r²SCAN+rVV10 gives the band of the Si-O stretch of O bonded to La and Si (the lower in wavenumber of 2 such; one mode per cell) at the reacting site after the step La-O-H* + Hf(NMe2)4 → La-O-Hf(NMe2)3* + HNMe2 (earlier: LaCp3 binds at O-H and loses Cp as CpH, then H2O replaces the grafted group's Cp with OH, releasing CpH (twice)) on α-cristobalite SiO2(101) surface with 4.9 single silanol groups per nm² (1.6 nm² surface cell) (remark: not checked against measurements; other bonds also changed, which the equation doesn't show; the product may have lower forms) an IR intensity per cell with the field normal to the surface of 13 km/mol.